{"compound": "clean Pt(111) surface", "system": "surface Pt atom (bonded to 9 Pt, and to O of the adsorbate; 0.1 Å above the adsorbate-free surface's top heavy atom) beside the adsorbed product of the step AlMe2(OiPr) → AlMe(OiPr)* + Me*, at a coverage of 0.94/nm²", "method": "PBEsol ΔSCF on r2SCAN+rVV10 geometries", "remark": "its lab check passed, but had no case like this; the program warned about the relaxation's electronic state; the product may have lower forms", "Pt 4f7/2 binding energy (referenced to the Fermi level, calibrated to one measured line) [eV]": 71.06, "E_B(Pt 4f7/2) − E_B(substrate Pt 4f7/2) [eV]": 0.00}